Simulation summary

Q: What does PET-OMAD-S (machine-learned potential) give for CdHg₃S₄ [Pmm2, No. 25]?
A: The cell volume per atom is 25 Å^3/atom.